Computed values

r²SCAN predicts that Au2LaCa2 [P4/mbm, No. 127] has an electrons per atom (filled shells, La 5d) of 2.7, a band centre from the Fermi level (filled shells, La 5d) of -1.61 eV, an electrons per atom (filled shells, La 4f) of 0.1, a band centre from the Fermi level (filled shells, La 4f) of -2.30 eV, an electrons per atom (filled shells, Au 5d) of 9.7 and a band centre from the Fermi level (filled shells, Au 5d) of -4.81 eV.